Computed values

At the r²SCAN on HSE06 geometries level, chromium at the silicon position (CrSi) in 4H-SiC (P6<sub>3</sub>mc) (4H polytype, charge -2, spin 2, on the quasi-cubic site of Si, about C3v symmetry, nucleus: C with 3 Si at 1.81 to 1.83 Å and 1 Cr at 2.07 Å, 2.07 Å from the atom with the most spin, mean of 3 alike) (remark: in a test radical the isotropic part was over 25% off the all-electron value) shows a ¹³C isotropic hyperfine parameter a<sub>iso</sub> of -8.07 MHz and a dipolar ¹³C hyperfine coupling constant T (A∥ = a<sub>iso</sub> + 2T) of -0.76 MHz.

At the r²SCAN on HSE06 geometries level, a substitutional fluorine impurity (FC) in diamond (C) (charge 0, spin 3/2, about C3v symmetry, nucleus: C with 4 C at 1.53 to 1.55 Å, 2.31 Å from the atom with the most spin, mean of 3 alike) (remark: a state with opposed spins is lower; not HSE06's ground state; in a test radical the isotropic part was over 25% off the all-electron value) shows a ¹³C isotropic hyperfine parameter a<sub>iso</sub> of 18.4 MHz and a dipolar ¹³C hyperfine coupling constant T (A∥ = a<sub>iso</sub> + 2T) of 1.93 MHz.